Simulation summary

crystal	symmetry	system	theory	remark	result
Sb6S4Se2Te3	-	neutral S-on-Se antisite (3-fold site) in a sheet, 30-atom cell	DFT-r2SCAN	doubtful	electron affinity 4.34 eV
Nb3V3C4	Amm2	-	PET-MAD-S 1.6 (machine-learned potential)	-	volume 10.8 Å³/atom
CaIrGa3	I4mm	(1 0 0) surface plane, 8.4 Å film	optB88-vdW	-	work function 3.74 eV
Y6RuRh5	Cmmm	(010) surface, 14.3 Å film	DFT-PBEsol	-	work function 3.62 eV
VRu3Ge2	P4/mmm	-	DFT-PBEsol	-	lowest optical phonon at the zone centre (negative if imaginary) 108.1 cm⁻¹
Na3Ba3As2Bi	-	(10-10) film, about 7 Å thick (on the ordered crystal's own axes), with Ca for the outermost Ba	DFT-r2SCAN	-	computed band gap 0.51 eV
In2Sb2S3Te3	Pm	sheet, 2 layers	DFT (LDA)	-	density of states within about 0.2 eV of the Fermi level 0.240 states/eV per atom
ordered Rb0.5K0.5Au	Amm2	(0 1 0) surface plane, 9.3 Å film	DFT-r2SCAN	doubtful: the cells may differ in a second way, such as a distortion that only some of them made, so their differences needn't come from the stated change	work function 2.19 eV
TiSi2C3	P3m1	Ga at the Ti position, 1 in 9	DFT-HSE06	-	computed widest gap near the Fermi level 2.048 eV; computed gap between filled and empty levels 0.000 eV
TaAlN2	P3m1	(11-20) surface plane, 6.2 Å film	DFT-PBEsol	-	mean distance to the nearest neighbour 1.882 Å; distance between the film's outermost nuclei 4.752 Å; shortest distance between two atoms 1.808 Å
NaCl-type lanthanum antimonide	-	neutral vacant Sb site, 32-atom cell, Sb-rich	DFT-r2SCAN	-	formation energy 3.57 eV
ordered K0.5Li0.5Br	Cmcm	(0 1 0) surface plane, 7.2 Å film	DFT-r2SCAN	-	ionization potential 6.86 eV
Ga2Al5As4Sb3	R3m	-	TASK	-	computed widest gap near the Fermi level 0.564 eV; computed gap between filled and empty levels 0.564 eV
ordered In0.8Al0.2P0.6Sb0.4	I-4m2	(1 0 0) surface plane, 4.3 Å film	BEEF-vdW	-	computed smallest direct gap 0.930 eV
Sc2CuS2Te2O14	P-1	-	optPBE-vdW	doubtful: it includes the strain energy of another functional's geometry	formation energy -1.91 eV/atom
Ba2HgPSb	P-1	neutral O interstitial defect, 30-atom cell, from the pure elements	WC	doubtful: it includes the strain energy of another functional's geometry	formation energy -2.69 eV
SrMg2Rh2	I4/mmm	Ca at the Mg position, 5.56% Ca	DFT-PBEsol	-	density of states within about 0.4 eV of the Fermi level 0.552 states/eV per atom
Y3AsTe2	P-3m1	Sc at the Y position (next to 3 As and 3 Te), 1 in 12	DFT (LDA)	-	density of states within about 0.4 eV of the Fermi level 0.525 states/eV per atom
WMo5Co7	R3m	Ta substituting for W, 1 in 4	DFT-PBEsol	-	density of states within about 0.4 eV of the Fermi level 1.165 states/eV per atom; spin polarisation near the Fermi level -3.88 %; net spin moment of the cell 5.691 μB; largest spin moment on one atom 0.863 μB
SrPdP	P213	-	DFT-PBEsol	-	density of states within about 0.4 eV of the Fermi level 0.384 states/eV per atom
TaCu2Zn3	P4/mmm	(110) surface, 8.0 Å film	DFT (LDA)	-	density of states within about 0.2 eV of the Fermi level 0.492 states/eV per atom
IrCo2Ni	P4/mmm	Rh at the Co position, 1 in 16	r2SCAN+rVV10	doubtful: it includes the strain energy of another functional's geometry	substitution energy 0.28 eV
SrBeAsH	P4/nmm	-	PBEsol+D3(BJ)	-	computed widest gap near the Fermi level 1.002 eV; computed gap between filled and empty levels 1.002 eV
CuInSn	P42/mmc	(101) surface, 7.3 Å film	r2SCAN+SOC	-	density of states within about 0.2 eV of the Fermi level 0.375 states/eV per atom